Computed values

* M'-type lutetium orthotantalate: GW (G₀W₀@r²SCAN) theoretical electronic band gap 6.36 eV
* TlGd2SrN (space group P4/mmm): DFT-r2SCAN maximum local magnetic moment 7.04 Bohr magnetons, magnetisation μ_0M 0.00 T, absolute DOS spin polarization at E_F 0.0 %, energetic preference for ferromagnetism over the lowest-lying alternative ordering -48 meV per magnetic atom
* WOBr2 (space group Immm): r²SCAN+U+rVV10 density ρ 6.59 g/cm³, decomposition energy (negative if stable) 69 meV atom⁻¹, D(E_F) 0.10 per eV per atom; vs experimental value: WOBr2 (phase not stated): density = 6.13 g/cm³
* Co6VTi2Ge3 (space group I4/mmm): DFT-r2SCAN maximum local magnetic moment 1.23 Bohr magnetons, magnetisation μ_0M 0.56 T, absolute DOS spin polarization at E_F 100 %, energetic preference for ferromagnetism over the lowest-lying alternative ordering 84 meV per magnetic atom